Simulation summary

crystal & space group & system & functional & remark & result \\
\hline
B20 NiSi & P213 & +1.2% uniaxial strain along [001] & PET-OMat-S (machine-learned potential) & - & E$_{strained}$ − E$_{unstrained}$ 0.374 meV/atom; uniaxial normal stress (compression negative) 0.879 GPa \\
Pb$_{4}$SnSe$_{5}$ & I4/mmm, no. 139 & under biaxial strain of -2% in the (001) plane & PET-OMAD-S (machine-learned potential) & - & E$_{strained}$ − E$_{unstrained}$ 9.931 meV/atom; ⟨σ$_{∥}$⟩ (tension positive) -3.010 GPa \\
ordered CdSe$_{0.5}$Te$_{0.5}$ & P3m1, no. 156 & under biaxial strain of +2.25% in the (0001) plane & PBE+D3 & - & E$_{strained}$ − E$_{unstrained}$ 6.384 meV/atom; ⟨σ$_{∥}$⟩ (tension positive) 1.524 GPa \\
ordered Ta$_{0.5}$Nb$_{0.5}$O$_{2}$ & Pmmm, no. 47 & uniaxial strain ∥ [010]: +1.2% & PBEsol & doubtful & E$_{strained}$ − E$_{unstrained}$ 2.228 meV/atom \\
W$_{3}$MoS$_{7}$Se & P3m1, no. 156 & under biaxial strain of +2% in the (0001) plane & PBE+D3(BJ) & - & E$_{strained}$ − E$_{unstrained}$ 12.23 meV/atom; ⟨σ$_{∥}$⟩ (tension positive) 5.361 GPa \\
BeZnO$_{2}$ & P3m1, no. 156 & under biaxial strain of -0.75% in the (0001) plane & PBE & - & E$_{strained}$ − E$_{unstrained}$ 0.846 meV/atom; ⟨σ$_{∥}$⟩ (tension positive) -2.031 GPa \\
8H-SiC & - & under biaxial strain of +0.75% in the (0001) plane & CHGNet 0.3.0 (machine-learned potential) & - & E$_{strained}$ − E$_{unstrained}$ 1.147 meV/atom; ⟨σ$_{∥}$⟩ (tension positive) 2.367 GPa \\
CaF2 & Fm-3m & +1% biaxial strain in the (001) plane & PBE & - & E$_{strained}$ − E$_{unstrained}$ 1.051 meV/atom; ⟨σ$_{∥}$⟩ (tension positive) 1.679 GPa \\
ordered In$_{0.25}$Al$_{0.75}$As & Amm2, no. 38 & -1.5% (010) biaxial strain, out-of-plane dimension fixed & PBEsol & - & E$_{strained}$ − E$_{unstrained}$ 5.688 meV/atom; ⟨σ$_{∥}$⟩ (tension positive) -2.571 GPa \\
TiHf$_{2}$O$_{6}$ & C222, no. 21 & shear strain of +2.4% between the [100] and [010] directions & PBE & - & E$_{strained}$ − E$_{unstrained}$ 0.611 meV/atom; shear stress 0.359 GPa \\
Fe$_{3}$PdN & Pm$\bar{3}$m, no. 221 & +2.4% (001) biaxial strain, out-of-plane dimension fixed & MACE-MPA-0 (machine-learned potential) & - & E$_{strained}$ − E$_{unstrained}$ 12.68 meV/atom; ⟨σ$_{∥}$⟩ (tension positive) 7.184 GPa \\
W$_{3}$MoS$_{4}$Se$_{4}$ & Pmm2, no. 25 & under biaxial strain of +2% in the (010) plane & GFN1-xTB (tight binding) & - & E$_{strained}$ − E$_{unstrained}$ 8.993 meV/atom; ⟨σ$_{∥}$⟩ (tension positive) 3.878 GPa \\
Ge3Si & P-4m2 & +1.5% shear strain between [100] and [001] & GFN1-xTB (tight binding) & - & E$_{strained}$ − E$_{unstrained}$ 0.732 meV/atom; shear stress 0.661 GPa \\
gamma-Nb$_{5}$Si$_{3}$ & - & under biaxial strain of -1% in the (11$\bar{2}$0) plane & PBEsol & - & E$_{strained}$ − E$_{unstrained}$ 3.774 meV/atom; ⟨σ$_{∥}$⟩ (tension positive) -3.707 GPa \\
ordered In$_{0.5}$Ga$_{0.5}$Te & I222, no. 23 & under biaxial strain of +0.8% in the (001) plane & MACE-MPA-0 (machine-learned potential) & - & E$_{strained}$ − E$_{unstrained}$ 0.580 meV/atom; ⟨σ$_{∥}$⟩ (tension positive) 0.370 GPa \\
YRh3C & Pm-3m & +1.5% uniaxial strain along [111] & r2SCAN+D3(BJ) & - & E$_{strained}$ − E$_{unstrained}$ 2.220 meV/atom; uniaxial normal stress (compression negative) 3.380 GPa \\